- gas-phase ScH2⁺ production via e⁻ + ScH2(NH2) → ScH2⁺ + NH2 + 2e⁻: CCSD(T)//ωB97X-D3(BJ) (remark: not checked against measurements; a ground state's spin is unsure) thermochemical threshold energy at 0 K 11.27 eV
- gas-phase dissociative electron attachment e⁻ + (SiH2O)3 → H5O3Si3⁻ (SMILES O1[SiH]O[SiH2]O[SiH2]1) + H, parent molecule: cyclotrisiloxane: CCSD(T)//ωB97X-D3(BJ) (remark: not checked against measurements) thermochemical threshold energy at 0 K 2.31 eV
- ionizing electron–As(SH)2 collision producing As(SH) + SH⁺ + 2e in the gas phase: CCSD(T)//ωB97X-D3(BJ) (remark: not checked against measurements) thermochemical threshold energy at 0 K 12.82 eV
- the gas-phase dissociative ionization e⁻ + Ir(Me-amd)(C2H4)2 → Ir(C2H4)2⁺ + Me-amd + 2 e⁻, Me-amd: N,N'-dimethylacetamidinato: r2SCAN-D4//ωB97X-D3(BJ) (remark: not checked against measurements; a ground state's spin is unsure) thermochemical threshold energy at 0 K 10.84 eV